DFT results

Compound & Symmetry & System & Functional & Remark & Result \\
\hline
HfSnPtS$_6$ & P3m1 & - & HSE06+D3 & - & theoretical largest eigenvalue gap in the neighborhood of the Fermi level 1.587 eV; theoretical energy separation between the highest filled and lowest empty states 1.587 eV \\
Cs$_2$Sb & Pnma & (010) facet, slab thickness = 9.5 Å & N12 & - & workfunction 1.23 eV \\
PdAu$_4$In & - & (100)-cut slab, about 9 Å thick, orientation given in the ordered crystal's axes, with silver in place of the outermost gold & HSE06 hybrid DFT & - & workfunction 4.16 eV \\
D019 WIr$_3$ & P6$_3$/mmc & (10-10) facet, slab thickness = 19.0 Å & DFT-LDA & doubtful: it includes the strain energy of another functional's geometry & E$_{surf}$ 3.89 J/m² \\